DFT results

Formula & Method & Remark & Result \\
\hline
glassy germanium-tellurium-selenium-sulfur (29 at.% Ge, 37 at.% Te, 28 at.% Se and 6 at.% S) & r2SCAN with HSE06's shift & a learned potential made the glass; this method failed a lab check: Tauc gap, between like materials & calculated optical band gap (Tauc) 0.934 eV \\
glassy Al-K-B-Si-O (cation ratio Al:K:B:Si = 35:24:23:18) & DFT-r2SCAN & a learned potential made the glass & total dielectric constant (electronic + ionic) 5.65 \\
amorphous In67Ga14Zn11Al8 oxide & r2SCAN with HSE06's shift & a learned potential made the glass & real part of the refractive index at 633 nm 2.064 \\
amorphous Hf61La39 oxide & r2SCAN+rVV10 & a learned potential made the glass & density 8.050 g/cm3; Young's modulus (Y) 108 GPa; mean cation coordination number 6.48; average bond length 2.264 Å; ΔE$_{form}$ -3.75 eV atom⁻¹ \\
amorphous Si70B30 oxynitride with 19% N & DFT-r2SCAN & a learned potential made the glass & total dielectric constant (electronic + ionic) 4.01 \\
glassy Al-Si-Hf-La-O (cation ratio Al:Si:Hf:La = 70:14:9:7) & DFT-r2SCAN & a learned potential made the glass & total dielectric constant (electronic + ionic) 9.54 \\
glassy germanium-selenium-sulfur (32 at.% Ge, 32 at.% Se and 36 at.% S) & r2SCAN+rVV10 & a learned potential made the glass & density 3.432 g/cm3; Young's modulus (Y) 16.2 GPa; CN_avg 2.63; ΔE$_{form}$ -0.242 eV atom⁻¹ \\
glassy silicon-tellurium-selenium-sulfur (14 at.% Si, 24 at.% Te, 18 at.% Se and 44 at.% S) & r2SCAN+rVV10 & a learned potential made the glass & density 3.530 g/cm3; Young's modulus (Y) 15.2 GPa; CN_avg 2.36; average bond length 2.331 Å; ΔE$_{form}$ -0.187 eV atom⁻¹ \\
glassy In-Sn-Si-O (cation ratio In:Sn:Si = 58:36:6) & r2SCAN with HSE06's shift & a learned potential made the glass & real part of the refractive index at 633 nm 2.079 \\
amorphous Ge17Se74Te9 & r2SCAN+rVV10 & a learned potential made the glass & density 4.374 g/cm3; Young's modulus (Y) 13.6 GPa; CN_avg 2.37; average bond length 2.411 Å; ΔE$_{form}$ -0.0604 eV atom⁻¹ \\
amorphous Ge23Sb18Si18Se41 & r2SCAN with HSE06's shift & a learned potential made the glass & real part of the refractive index at 1550 nm 3.515 \\
glassy Sn-Ga-W-O (cation ratio Sn:Ga:W = 53:39:8) & DFT-r2SCAN & a learned potential made the glass & total dielectric constant (electronic + ionic) 13.7 \\
glassy germanium-arsenic-tellurium (31 at.% Ge, 19 at.% As and 50 at.% Te) & a learned potential & - & density 5.193 g/cm3; number density (ρ$_N$) 31.10 atoms/nm³; ⟨CN⟩ 2.895 \\
amorphous Hf57Ba43 oxide & r2SCAN+rVV10 & a learned potential made the glass & density 7.235 g/cm3; Young's modulus (Y) 74.1 GPa; mean cation coordination number 6.25; average bond length 2.396 Å; ΔE$_{form}$ -3.53 eV atom⁻¹ \\
glassy Al$_{28.8}$Mg$_{10.8}$B$_{7.5}$O$_{28}$N$_{24.8}$ & r2SCAN+rVV10 & a learned potential made the glass & average bond length 1.854 Å; ΔE$_{form}$ -2.14 eV atom⁻¹ \\
glassy arsenic-tellurium-selenium (59 at.% As, 7.8 at.% Te and 33.2 at.% Se) & DFT-HSE06 & a learned potential made the glass & calculated E$_{gap}$ (excl. tail states) 1.86 eV \\